DFT (PBE) predicts that ordered Sn0.5Ge0.5 [Fmmm] ((001) biaxial strain, ε∥ = +3%) has a density of states within about 0.4 eV of the Fermi level of 0.474 states/eV per atom.